Relaxed structures from a DFT study of SiH3N(CH3)2 adsorbed on Si-terminated NiSi2(111) precovered with 7.8 CO per nm²

They can include metastable forms and reference structures, such as a clean host or a free molecule. Learned potentials proposed many of the starting structures, and made any amorphous part.

A slab (C11H9NNi36O9Si73), relaxed in rev-vdW-DF2 with the first 54 atoms held:
139
Lattice="11.5344 0 0 -5.7672 9.9891 0 0 0 30" pbc="T T F"
Si 0 2.22 6
Si 3.845 2.22 6
Si 7.69 2.22 6
Si -1.922 5.55 6
Si 1.922 5.55 6
Si 5.767 5.55 6
Si -3.845 8.879 6
Si 0 8.879 6
Si 3.845 8.879 6
Ni 1.922 1.11 6.785
Ni 5.767 1.11 6.785
Ni 9.612 1.11 6.785
Ni 0 4.44 6.785
Ni 3.845 4.44 6.785
Ni 7.69 4.44 6.785
Ni -1.922 7.769 6.785
Ni 1.922 7.769 6.785
Ni 5.767 7.769 6.785
Si 0 0 7.57
Si 3.845 0 7.57
Si 7.69 0 7.57
Si -1.922 3.33 7.57
Si 1.922 3.33 7.57
Si 5.767 3.33 7.57
Si -3.845 6.659 7.57
Si 0 6.659 7.57
Si 3.845 6.659 7.57
Si 1.922 1.11 9.139
Si 5.767 1.11 9.139
Si 9.612 1.11 9.139
Si 0 4.44 9.139
Si 3.845 4.44 9.139
Si 7.69 4.44 9.139
Si -1.922 7.769 9.139
Si 1.922 7.769 9.139
Si 5.767 7.769 9.139
Ni 0 0 9.924
Ni 3.845 0 9.924
Ni 7.69 0 9.924
Ni -1.922 3.33 9.924
Ni 1.922 3.33 9.924
Ni 5.767 3.33 9.924
Ni -3.845 6.659 9.924
Ni 0 6.659 9.924
Ni 3.845 6.659 9.924
Si 0 2.22 10.709
Si 3.845 2.22 10.709
Si 7.69 2.22 10.709
Si -1.922 5.55 10.709
Si 1.922 5.55 10.709
Si 5.767 5.55 10.709
Si -3.845 8.879 10.709
Si 0 8.879 10.709
Si 3.845 8.879 10.709
Si -1.9 3.312 12.281
Si 1.96 3.288 12.285
Si 5.799 3.329 12.277
Si 0.032 6.632 12.276
Si 3.841 6.639 12.269
Si -3.831 6.66 12.269
Si -1.889 9.961 12.289
Si 1.947 9.972 12.271
Si 5.762 9.983 12.287
Ni 3.91 2.184 13.048
Ni -1.904 5.538 13.033
Ni 5.779 5.568 13.04
Ni -3.847 8.877 13.047
Ni 0.015 2.225 13.095
Ni 7.712 2.2 13.072
Ni 1.927 5.492 13.083
Ni 3.839 8.843 13.081
Ni 0.045 8.852 13.082
Si 1.951 1.102 13.813
Si 3.889 4.423 13.827
Si 7.693 4.441 13.8
Si -1.918 7.772 13.806
Si 5.822 1.076 13.883
Si 9.637 1.087 13.897
Si 0.004 4.433 13.914
Si 1.942 7.697 13.907
Si 5.778 7.773 13.914
Si -1.893 5.543 15.345
Si 3.996 2.198 15.388
Si 7.742 2.306 15.423
Si 5.816 5.647 15.406
Si -3.833 8.834 15.425
Si 0.079 8.835 15.446
Si 3.817 8.835 15.437
Si 0.031 2.27 15.471
Si 1.972 5.44 15.454
Ni 2.006 1.129 16.087
Ni 3.931 4.392 16.134
Ni 7.696 4.495 16.104
Ni -1.897 7.76 16.111
Ni 5.838 1.06 16.3
Ni 9.662 1.088 16.262
Ni 1.961 7.611 16.345
Ni -0.024 4.452 16.377
Ni 5.729 7.818 16.356
Si -1.914 9.96 16.843
Si 1.988 9.975 16.8
Si 0.082 0.049 16.85
Si 2.108 3.256 16.921
Si -0.04 6.666 16.944
Si 5.832 3.488 16.991
Si 3.893 6.532 16.993
Si -2.014 3.865 17.345
Si -3.388 6.473 17.282
C 9.489 2.008 18.008
C 5.975 1.911 18.09
C 0.776 3.918 18.121
C 6.563 7.321 18.066
C 2.108 8.624 18.1
C 0.479 0.364 18.625
C -2.58 5.223 18.67
C -0.363 6.953 18.746
C -2.08 9.84 18.662
H 3.782 6.415 18.787
O 9.349 1.668 19.142
O 6.128 1.566 19.215
O 6.281 7.39 19.226
O 0.485 3.989 19.273
O 2.306 8.41 19.254
H 3.806 2.854 19.65
O 0.676 0.542 19.747
O -2.813 5.162 19.844
O -2.182 9.762 19.811
O -0.452 7.242 19.86
H 6.183 4.119 19.954
Si 3.524 6.103 20.367
H 2.058 5.933 20.492
C 3.575 3.345 20.615
H 2.488 3.489 20.68
N 4.27 4.619 20.759
C 5.72 4.51 20.879
H 6.167 5.49 21.088
H 4.152 7.236 21.084
H 3.888 2.657 21.417
H 5.981 3.817 21.695

A slab (C11H9NNi36O9Si73), relaxed in rev-vdW-DF2 with the first 54 atoms held:
139
Lattice="11.5344 0 0 -5.7672 9.9891 0 0 0 30" pbc="T T F"
Si 0 2.22 6
Si 3.845 2.22 6
Si 7.69 2.22 6
Si -1.922 5.55 6
Si 1.922 5.55 6
Si 5.767 5.55 6
Si -3.845 8.879 6
Si 0 8.879 6
Si 3.845 8.879 6
Ni 1.922 1.11 6.785
Ni 5.767 1.11 6.785
Ni 9.612 1.11 6.785
Ni 0 4.44 6.785
Ni 3.845 4.44 6.785
Ni 7.69 4.44 6.785
Ni -1.922 7.769 6.785
Ni 1.922 7.769 6.785
Ni 5.767 7.769 6.785
Si 0 0 7.57
Si 3.845 0 7.57
Si 7.69 0 7.57
Si -1.922 3.33 7.57
Si 1.922 3.33 7.57
Si 5.767 3.33 7.57
Si -3.845 6.659 7.57
Si 0 6.659 7.57
Si 3.845 6.659 7.57
Si 1.922 1.11 9.139
Si 5.767 1.11 9.139
Si 9.612 1.11 9.139
Si 0 4.44 9.139
Si 3.845 4.44 9.139
Si 7.69 4.44 9.139
Si -1.922 7.769 9.139
Si 1.922 7.769 9.139
Si 5.767 7.769 9.139
Ni 0 0 9.924
Ni 3.845 0 9.924
Ni 7.69 0 9.924
Ni -1.922 3.33 9.924
Ni 1.922 3.33 9.924
Ni 5.767 3.33 9.924
Ni -3.845 6.659 9.924
Ni 0 6.659 9.924
Ni 3.845 6.659 9.924
Si 0 2.22 10.709
Si 3.845 2.22 10.709
Si 7.69 2.22 10.709
Si -1.922 5.55 10.709
Si 1.922 5.55 10.709
Si 5.767 5.55 10.709
Si -3.845 8.879 10.709
Si 0 8.879 10.709
Si 3.845 8.879 10.709
Si -1.886 3.306 12.286
Si 1.964 3.284 12.283
Si 5.798 3.329 12.271
Si 0.03 6.635 12.276
Si 3.842 6.638 12.266
Si -3.828 6.674 12.274
Si -1.893 9.971 12.287
Si 1.945 9.974 12.268
Si 5.766 9.984 12.283
Ni -1.905 5.537 13.024
Ni 5.783 5.567 13.024
Ni 0.04 2.212 13.123
Ni 3.91 2.19 13.056
Ni 7.711 2.203 13.057
Ni 1.927 5.493 13.076
Ni 3.837 8.84 13.073
Ni -3.846 8.902 13.079
Ni 0.042 8.859 13.08
Si 3.892 4.428 13.818
Si 7.694 4.441 13.79
Si -1.917 7.772 13.802
Si 1.979 1.116 13.916
Si 5.825 1.084 13.881
Si 9.634 1.09 13.875
Si 0.002 4.431 13.91
Si 1.935 7.698 13.892
Si 5.78 7.767 13.893
Si -1.893 5.545 15.337
Si 4.003 2.205 15.403
Si 7.755 2.309 15.406
Si 1.968 5.451 15.437
Si 5.826 5.638 15.381
Si 0.069 8.846 15.438
Si 3.794 8.815 15.416
Si -3.869 8.853 15.441
Si 0.048 2.239 15.482
Ni 3.942 4.41 16.121
Ni 7.703 4.493 16.094
Ni -1.917 7.765 16.1
Ni 9.655 1.088 16.233
Ni 2.056 1.149 16.303
Ni 5.863 1.078 16.293
Ni 1.938 7.615 16.332
Ni 5.715 7.781 16.325
Ni -0.028 4.45 16.363
Si 1.996 9.978 16.796
Si 5.753 9.963 16.838
Si 2.118 3.336 16.921
Si -0.062 6.672 16.933
Si -1.847 9.939 16.867
Si 5.838 3.507 16.982
Si 3.88 6.538 16.986
Si -2.015 3.849 17.34
Si -3.4 6.466 17.28
C 9.577 1.983 18.006
C 1.178 0.719 18.107
C 6.047 1.949 18.079
C 0.786 3.968 18.123
C 6.556 7.344 18.058
C 2.088 8.629 18.097
C -2.582 5.212 18.666
C -0.326 6.903 18.748
C -1.756 9.732 18.691
H 3.768 6.427 18.771
O 9.593 1.625 19.139
O 6.28 1.615 19.195
O 6.291 7.497 19.211
O 1.349 0.945 19.256
O 0.491 4.036 19.273
O 2.278 8.407 19.25
H 3.871 2.852 19.605
O -2.805 5.157 19.841
O -1.722 9.644 19.84
H 6.222 4.139 19.932
O -0.372 7.095 19.885
Si 3.535 6.097 20.357
H 2.073 5.916 20.494
C 3.621 3.337 20.567
H 2.532 3.465 20.616
N 4.3 4.619 20.723
C 5.75 4.527 20.853
H 6.184 5.512 21.067
H 4.168 7.234 21.062
H 3.93 2.651 21.373
H 6.012 3.837 21.672

A slab (C11H9NNi36O9Si73), relaxed in rev-vdW-DF2 with the first 54 atoms held:
139
Lattice="11.5344 0 0 -5.7672 9.9891 0 0 0 30" pbc="T T F"
Si 0 2.22 6
Si 3.845 2.22 6
Si 7.69 2.22 6
Si -1.922 5.55 6
Si 1.922 5.55 6
Si 5.767 5.55 6
Si -3.845 8.879 6
Si 0 8.879 6
Si 3.845 8.879 6
Ni 1.922 1.11 6.785
Ni 5.767 1.11 6.785
Ni 9.612 1.11 6.785
Ni 0 4.44 6.785
Ni 3.845 4.44 6.785
Ni 7.69 4.44 6.785
Ni -1.922 7.769 6.785
Ni 1.922 7.769 6.785
Ni 5.767 7.769 6.785
Si 0 0 7.57
Si 3.845 0 7.57
Si 7.69 0 7.57
Si -1.922 3.33 7.57
Si 1.922 3.33 7.57
Si 5.767 3.33 7.57
Si -3.845 6.659 7.57
Si 0 6.659 7.57
Si 3.845 6.659 7.57
Si 1.922 1.11 9.139
Si 5.767 1.11 9.139
Si 9.612 1.11 9.139
Si 0 4.44 9.139
Si 3.845 4.44 9.139
Si 7.69 4.44 9.139
Si -1.922 7.769 9.139
Si 1.922 7.769 9.139
Si 5.767 7.769 9.139
Ni 0 0 9.924
Ni 3.845 0 9.924
Ni 7.69 0 9.924
Ni -1.922 3.33 9.924
Ni 1.922 3.33 9.924
Ni 5.767 3.33 9.924
Ni -3.845 6.659 9.924
Ni 0 6.659 9.924
Ni 3.845 6.659 9.924
Si 0 2.22 10.709
Si 3.845 2.22 10.709
Si 7.69 2.22 10.709
Si -1.922 5.55 10.709
Si 1.922 5.55 10.709
Si 5.767 5.55 10.709
Si -3.845 8.879 10.709
Si 0 8.879 10.709
Si 3.845 8.879 10.709
Si -1.886 3.325 12.287
Si 1.973 3.305 12.26
Si 5.78 3.323 12.276
Si -3.829 6.634 12.279
Si 0.007 6.636 12.276
Si 3.864 6.643 12.276
Si -1.917 9.945 12.279
Si -5.697 9.979 12.284
Si 1.957 9.971 12.28
Ni 3.877 2.175 13.032
Ni 7.695 2.204 13
Ni 0.015 8.863 13.03
Ni 0.077 2.23 13.058
Ni -1.897 5.544 13.094
Ni 1.923 5.51 13.069
Ni 5.766 5.552 13.088
Ni 3.924 8.871 13.06
Ni -3.82 8.823 13.155
Si 9.645 1.132 13.736
Si 1.951 7.76 13.712
Si 5.803 1.078 13.846
Si 3.856 4.384 13.82
Si 7.692 4.405 13.826
Si 1.982 1.062 13.935
Si 0.017 4.412 13.9
Si -1.867 7.764 13.944
Si 5.79 7.737 13.992
Si 3.937 2.118 15.405
Si 0.152 2.172 15.421
Si 7.677 2.185 15.379
Si -1.908 5.502 15.434
Si 1.945 5.514 15.401
Si 0.046 8.828 15.413
Si 3.909 8.902 15.406
Si 5.684 5.493 15.476
Si -3.868 8.759 15.556
Ni 9.682 1.229 15.977
Ni 2.011 7.808 15.951
Ni 3.833 4.326 16.129
Ni 7.64 4.39 16.123
Ni 5.84 1.044 16.181
Ni 2.04 0.968 16.346
Ni 0.024 4.445 16.312
Ni -1.792 7.676 16.379
Ni 5.645 7.703 16.656
Si 2.047 3.18 16.839
Si 9.578 3.324 16.831
Si 7.667 6.534 16.829
Si 0.214 6.667 16.904
Si 2.068 9.981 16.912
Si 5.763 3.252 17.049
Si 3.646 6.486 16.979
Si -1.762 9.93 17.001
Si 5.032 9.909 17.41
C 1.024 0.607 18.018
C 0.884 3.969 18.104
C -2.529 7.014 18.101
C 5.903 7.748 18.432
C 1.19 7.265 18.484
C 3.364 9.862 18.508
C -1.948 3.449 18.659
C 2.693 6.784 18.69
H 3.368 2.079 18.87
C -1.69 9.707 18.851
H 7.578 2.18 19.029
N 5.747 3.26 19.089
O 1.309 0.732 19.175
H 7.272 4.755 19.207
H 5.584 5.367 19.247
O -2.227 6.821 19.234
O 0.756 4.163 19.268
O 0.702 8.069 19.259
H 6.166 1.179 19.403
C 6.631 2.155 19.578
C 6.258 4.574 19.587
O 6.094 7.798 19.575
O 8.954 0.116 19.667
Si 4.047 3.048 19.76
O -1.903 3.536 19.81
H 3.423 4.383 19.781
O 3.197 6.814 19.788
O -1.723 9.543 19.987
H 6.834 2.282 20.652
H 6.277 4.578 20.689
H 4.259 2.489 21.123

A slab (C11H9NNi36O9Si73), relaxed in rev-vdW-DF2 with the first 54 atoms held:
139
Lattice="11.5344 0 0 -5.7672 9.9891 0 0 0 30" pbc="T T F"
Si 0 2.22 6
Si 3.845 2.22 6
Si 7.69 2.22 6
Si -1.922 5.55 6
Si 1.922 5.55 6
Si 5.767 5.55 6
Si -3.845 8.879 6
Si 0 8.879 6
Si 3.845 8.879 6
Ni 1.922 1.11 6.785
Ni 5.767 1.11 6.785
Ni 9.612 1.11 6.785
Ni 0 4.44 6.785
Ni 3.845 4.44 6.785
Ni 7.69 4.44 6.785
Ni -1.922 7.769 6.785
Ni 1.922 7.769 6.785
Ni 5.767 7.769 6.785
Si 0 0 7.57
Si 3.845 0 7.57
Si 7.69 0 7.57
Si -1.922 3.33 7.57
Si 1.922 3.33 7.57
Si 5.767 3.33 7.57
Si -3.845 6.659 7.57
Si 0 6.659 7.57
Si 3.845 6.659 7.57
Si 1.922 1.11 9.139
Si 5.767 1.11 9.139
Si 9.612 1.11 9.139
Si 0 4.44 9.139
Si 3.845 4.44 9.139
Si 7.69 4.44 9.139
Si -1.922 7.769 9.139
Si 1.922 7.769 9.139
Si 5.767 7.769 9.139
Ni 0 0 9.924
Ni 3.845 0 9.924
Ni 7.69 0 9.924
Ni -1.922 3.33 9.924
Ni 1.922 3.33 9.924
Ni 5.767 3.33 9.924
Ni -3.845 6.659 9.924
Ni 0 6.659 9.924
Ni 3.845 6.659 9.924
Si 0 2.22 10.709
Si 3.845 2.22 10.709
Si 7.69 2.22 10.709
Si -1.922 5.55 10.709
Si 1.922 5.55 10.709
Si 5.767 5.55 10.709
Si -3.845 8.879 10.709
Si 0 8.879 10.709
Si 3.845 8.879 10.709
Si 0.012 0.005 12.277
Si 7.666 0.009 12.285
Si -1.877 3.332 12.296
Si 1.954 3.304 12.271
Si 5.807 3.325 12.267
Si 0.029 6.615 12.283
Si 3.847 6.642 12.274
Si -3.799 6.659 12.28
Si -1.886 9.971 12.266
Ni 3.881 2.219 13.022
Ni 5.792 5.537 13.017
Ni -3.802 8.896 13.021
Ni 3.801 8.893 12.987
Ni 0.037 2.2 13.094
Ni 7.735 2.253 13.099
Ni 1.955 5.504 13.09
Ni -1.894 5.553 13.119
Ni -0.008 8.806 13.095
Si 5.76 7.79 13.65
Si 5.795 1.078 13.755
Si 1.987 1.109 13.897
Si 9.639 1.086 13.895
Si 0.038 4.406 13.901
Si 3.914 4.417 13.879
Si 7.693 4.482 13.9
Si 1.946 7.727 13.902
Si -1.945 7.773 13.962
Si 3.768 8.878 15.334
Si 4.009 2.211 15.387
Si 7.74 2.288 15.422
Si 5.852 5.574 15.401
Si -3.835 8.904 15.407
Si 0.119 2.097 15.473
Si 2.084 5.432 15.458
Si -1.812 5.504 15.461
Si 0.113 8.771 15.461
Ni 5.757 7.854 15.837
Ni 5.857 1.001 16.002
Ni 9.633 1.063 16.246
Ni 4.059 4.422 16.238
Ni 2.073 1.118 16.277
Ni 0.098 4.367 16.273
Ni 7.756 4.514 16.319
Ni 2.033 7.646 16.311
Ni -1.987 7.718 16.392
Si -1.8 9.979 16.842
Si -1.789 3.227 16.904
Si 0.111 6.574 16.851
Si 2.207 3.296 16.974
Si 7.48 6.771 16.97
Si 5.911 3.181 17.084
Si 3.909 6.576 17.181
Si 7.674 0.615 17.355
Si 5.243 9.544 17.374
C 5.33 7.688 17.796
C 1.118 0.509 17.95
C 1.94 8.734 18.003
C 0.791 3.917 18.103
C 8.578 4.194 18.095
C -1.185 7.182 18.127
O 6.503 7.112 18.364
C 6.81 1.967 18.556
C 4.174 0.109 18.675
H 3.059 6.188 18.784
O 1.376 0.733 19.095
O 1.813 8.407 19.147
O 0.43 4.008 19.229
O 8.472 4.54 19.222
O -1.427 7.182 19.285
O 6.568 1.887 19.724
O 4.305 0.152 19.815
H 3.777 2.945 19.811
H 5.878 4.476 19.761
C 9.854 1.03 20.231
Si 3.122 6.137 20.374
C 5.518 4.856 20.735
H 3.826 7.389 20.747
C 3.531 3.434 20.775
N 4.064 4.791 20.834
H 5.871 5.891 20.84
H 1.714 5.984 20.814
H 2.439 3.438 20.893
O 9.941 1.814 21.043
H 5.981 4.239 21.522
H 3.973 2.818 21.576

A slab (C11H9NNi36O9Si73), relaxed in rev-vdW-DF2 with the first 54 atoms held:
139
Lattice="11.5344 0 0 -5.7672 9.9891 0 0 0 30" pbc="T T F"
Si 0 2.22 6
Si 3.845 2.22 6
Si 7.69 2.22 6
Si -1.922 5.55 6
Si 1.922 5.55 6
Si 5.767 5.55 6
Si -3.845 8.879 6
Si 0 8.879 6
Si 3.845 8.879 6
Ni 1.922 1.11 6.785
Ni 5.767 1.11 6.785
Ni 9.612 1.11 6.785
Ni 0 4.44 6.785
Ni 3.845 4.44 6.785
Ni 7.69 4.44 6.785
Ni -1.922 7.769 6.785
Ni 1.922 7.769 6.785
Ni 5.767 7.769 6.785
Si 0 0 7.57
Si 3.845 0 7.57
Si 7.69 0 7.57
Si -1.922 3.33 7.57
Si 1.922 3.33 7.57
Si 5.767 3.33 7.57
Si -3.845 6.659 7.57
Si 0 6.659 7.57
Si 3.845 6.659 7.57
Si 1.922 1.11 9.139
Si 5.767 1.11 9.139
Si 9.612 1.11 9.139
Si 0 4.44 9.139
Si 3.845 4.44 9.139
Si 7.69 4.44 9.139
Si -1.922 7.769 9.139
Si 1.922 7.769 9.139
Si 5.767 7.769 9.139
Ni 0 0 9.924
Ni 3.845 0 9.924
Ni 7.69 0 9.924
Ni -1.922 3.33 9.924
Ni 1.922 3.33 9.924
Ni 5.767 3.33 9.924
Ni -3.845 6.659 9.924
Ni 0 6.659 9.924
Ni 3.845 6.659 9.924
Si 0 2.22 10.709
Si 3.845 2.22 10.709
Si 7.69 2.22 10.709
Si -1.922 5.55 10.709
Si 1.922 5.55 10.709
Si 5.767 5.55 10.709
Si -3.845 8.879 10.709
Si 0 8.879 10.709
Si 3.845 8.879 10.709
Si -1.902 3.347 12.28
Si 1.94 3.301 12.283
Si 5.824 3.297 12.274
Si 0.03 6.632 12.282
Si 3.867 6.629 12.274
Si -3.822 6.653 12.274
Si -1.888 9.958 12.288
Si 1.928 9.968 12.279
Si 5.751 9.975 12.28
Ni 3.891 2.204 13.021
Ni 1.954 5.511 13.037
Ni 5.81 5.503 13.034
Ni -3.842 8.882 13.037
Ni -0.009 2.204 13.065
Ni 7.75 2.202 13.077
Ni -1.913 5.579 13.108
Ni 0.018 8.826 13.128
Ni 3.823 8.848 13.06
Si 1.946 1.123 13.783
Si 5.809 1.089 13.81
Si 0.003 4.431 13.834
Si 3.896 4.418 13.809
Si 5.771 7.733 13.753
Si 9.641 1.059 13.895
Si 7.723 4.427 13.911
Si 1.947 7.709 13.904
Si -1.941 7.788 13.929
Si -0.014 2.188 15.436
Si 3.916 2.176 15.372
Si 7.824 2.268 15.447
Si 1.992 5.462 15.396
Si 5.865 5.534 15.416
Si -3.89 8.903 15.36
Si 3.815 8.879 15.442
Si -1.937 5.666 15.483
Si 0.061 8.793 15.486
Ni 5.719 7.73 16.014
Ni 1.962 1.133 16.069
Ni 5.872 1.076 16.098
Ni 0.02 4.409 16.125
Ni 3.922 4.356 16.102
Ni 7.732 4.446 16.325
Ni 9.695 1.035 16.353
Ni 1.949 7.619 16.351
Ni -1.975 7.882 16.38
Si 1.952 3.31 16.837
Si 3.936 6.562 16.843
Si 7.716 0.015 16.893
Si 3.892 0.123 16.854
Si 5.809 3.267 16.851
Si -1.845 3.424 16.98
Si 0.049 6.512 16.963
Si -5.614 9.898 16.988
Si -4.02 7.403 17.395
C 7.627 5.522 18.008
C 9.694 1.877 18.131
C 1.956 8.561 18.145
C -1.178 7.372 18.154
C -4.795 8.857 18.556
C 3.79 0.469 18.656
C 5.582 3.12 18.668
C 2.116 3.357 18.66
C 4.117 6.262 18.653
O 7.607 5.175 19.151
O 9.689 1.556 19.27
O -1.379 7.581 19.304
O 1.929 8.284 19.295
H -1.064 4.462 19.488
O -5.029 8.893 19.727
O 3.719 0.647 19.795
O 5.439 3.053 19.812
O 2.277 3.368 19.806
O 4.19 6.056 19.786
Si -1.015 4.701 20.989
H 0.362 5.203 21.276
H -2.07 5.697 21.312
H -0.359 1.424 21.533
H 8.616 1.962 21.6
N -1.294 3.299 21.95
H 0.735 2.741 22.047
H 8.162 3.633 22.042
C -0.262 2.305 22.197
C 8.891 2.832 22.227
H -0.323 1.945 23.239
H 8.804 2.524 23.284

A slab (C9Ni36O9Si72), relaxed in rev-vdW-DF2 with the first 54 atoms held:
126
Lattice="11.5344 0 0 -5.7672 9.9891 0 0 0 30" pbc="T T F"
Si 0 2.22 6
Si 3.845 2.22 6
Si 7.69 2.22 6
Si -1.922 5.55 6
Si 1.922 5.55 6
Si 5.767 5.55 6
Si -3.845 8.879 6
Si 0 8.879 6
Si 3.845 8.879 6
Ni 1.922 1.11 6.785
Ni 5.767 1.11 6.785
Ni 9.612 1.11 6.785
Ni 0 4.44 6.785
Ni 3.845 4.44 6.785
Ni 7.69 4.44 6.785
Ni -1.922 7.769 6.785
Ni 1.922 7.769 6.785
Ni 5.767 7.769 6.785
Si 0 0 7.57
Si 3.845 0 7.57
Si 7.69 0 7.57
Si -1.922 3.33 7.57
Si 1.922 3.33 7.57
Si 5.767 3.33 7.57
Si -3.845 6.659 7.57
Si 0 6.659 7.57
Si 3.845 6.659 7.57
Si 1.922 1.11 9.139
Si 5.767 1.11 9.139
Si 9.612 1.11 9.139
Si 0 4.44 9.139
Si 3.845 4.44 9.139
Si 7.69 4.44 9.139
Si -1.922 7.769 9.139
Si 1.922 7.769 9.139
Si 5.767 7.769 9.139
Ni 0 0 9.924
Ni 3.845 0 9.924
Ni 7.69 0 9.924
Ni -1.922 3.33 9.924
Ni 1.922 3.33 9.924
Ni 5.767 3.33 9.924
Ni -3.845 6.659 9.924
Ni 0 6.659 9.924
Ni 3.845 6.659 9.924
Si 0 2.22 10.709
Si 3.845 2.22 10.709
Si 7.69 2.22 10.709
Si -1.922 5.55 10.709
Si 1.922 5.55 10.709
Si 5.767 5.55 10.709
Si -3.845 8.879 10.709
Si 0 8.879 10.709
Si 3.845 8.879 10.709
Si 0.015 0.004 12.284
Si -1.894 3.303 12.287
Si 1.968 3.287 12.289
Si 5.813 3.334 12.278
Si 0.027 6.636 12.274
Si 3.847 6.649 12.273
Si -3.827 6.662 12.269
Si -1.891 9.98 12.276
Si 1.958 9.974 12.276
Ni -1.903 5.532 13.024
Ni 5.78 5.581 13.049
Ni -3.83 8.879 13.046
Ni 0.025 8.87 13.038
Ni 0.023 2.223 13.121
Ni 3.929 2.195 13.064
Ni 7.721 2.19 13.084
Ni 1.926 5.497 13.075
Ni 3.875 8.863 13.071
Si 1.969 1.105 13.826
Si 3.888 4.433 13.822
Si 7.693 4.434 13.795
Si 1.944 7.739 13.792
Si -1.905 7.767 13.799
Si 5.838 1.07 13.915
Si 9.642 1.084 13.939
Si 0.011 4.436 13.915
Si 5.801 7.785 13.903
Si -1.879 5.53 15.335
Si 4.03 2.205 15.407
Si 1.987 5.455 15.435
Si 5.81 5.67 15.417
Si -3.796 8.848 15.424
Si 0.046 8.842 15.411
Si 0.041 2.264 15.499
Si 7.755 2.26 15.454
Si 3.879 8.808 15.456
Ni 2.046 1.129 16.101
Ni 3.94 4.42 16.135
Ni 7.698 4.476 16.081
Ni -1.886 7.736 16.104
Ni 1.949 7.677 16.075
Ni 9.653 1.063 16.31
Ni 5.873 1.028 16.358
Ni -0.003 4.457 16.376
Ni 5.811 7.832 16.363
Si 0.11 0.06 16.86
Si 2.118 3.272 16.894
Si 0.034 6.701 16.879
Si -1.888 9.937 16.871
Si 2.006 9.85 16.876
Si 5.839 3.487 16.952
Si 3.843 6.613 16.997
Si -3.471 6.491 17.201
Si -2.008 3.928 17.347
C 9.513 2.08 18.013
C 5.907 1.965 18.115
C 0.83 3.931 18.139
C 6.529 7.34 18.112
C 0.531 0.369 18.634
C -2.616 5.329 18.653
C -0.014 6.969 18.695
C 2.085 9.364 18.664
C -1.999 9.633 18.681
O 9.414 1.761 19.16
O 5.951 1.676 19.264
O 0.561 3.996 19.291
O 6.269 7.395 19.268
O 0.736 0.544 19.753
O -2.822 5.296 19.824
O -0.034 7.105 19.841
O 2.14 9.097 19.781
O -2.098 9.455 19.818
